First-principles data

*CF3C(O)O → *CF3CO + *O over Ir(100) was studied in RPBE//rev-vdW-DF2 (remark: not checked against measurements), where its ΔE_rxn (species adsorbed separately) equals 0.31 eV.